Calculated properties

product complex of the gas-phase abstraction MoH2Cp2 + F → MoHCp2 + HF, doublet spin state; PW6B95-D3(BJ)//ωB97X-D3(BJ) (remark: not checked against measurements); 298 K enthalpy referenced to the isolated reactants: -317.2 kJ/mol
MoO2F2·(CH3)3CNH2 reactant complex preceding gas-phase protolysis to MoO2((CH3)3CNH)F + HF, singlet spin state; PBE0-D3(BJ)//ωB97X-D3(BJ) (remark: not checked against measurements); 298 K enthalpy referenced to the isolated reactants: -100.8 kJ/mol